First-principles data

| formula | system | functional | remark | result |
|---|---|---|---|---|
| (111)-oriented germanium in which every top surface atom carries one H atom | etch step (*Ge)SiH2F → *GeF + SiH2(g) (SiH2 leaving), in-plane cell area of 1.25 nm² | HSE06-D3(BJ)//r2SCAN+rVV10 with a CCSD(T) cluster correction | r2SCAN+rVV10 missed its lab check on barriers; a lower path may exist; other bonds change too; the products lie above the transition state; the saddle covers only part of the step | Ea 3.00 eV; effective activation energy Ea,eff (largest rise from any state to any subsequent state, desorption included) 3.76 eV |
| α-cristobalite SiO2(101) with 4.9 × 10¹⁴ OCH3 cm⁻² | etch step (*O)3Si(OCH3) + H2O(g) → (*O)2Si(OCH3)(OH) + *OH (H2O breaking the Si-O back bond), in-plane cell area of 1.63 nm² | rev-vdW-DF2//r2SCAN+rVV10 | r2SCAN+rVV10 missed its lab check on barriers | reaction barrier measured from the adsorbed initial state 1.59 eV; ΔE‡ measured from the separated reactants 1.20 eV; Ea (reverse) 0.96 eV |